According to r²SCAN+rVV10, Cmcm MgTi2O5(001) on Pnma MoO3(100) has an ideal work of separation of 0.308 J m⁻², a shortest interatomic distance across the interface of 2.16 angstrom and an interface dipole (ID) of -0.935 eV.
According to r²SCAN+rVV10 with HSE06 band edges, the tetragonal MnF2(100)/cubic SrTiO3(110) interface has a VBM of the film relative to the substrate of 0.126 eV and a CBM of the film relative to the substrate of 1.61 eV.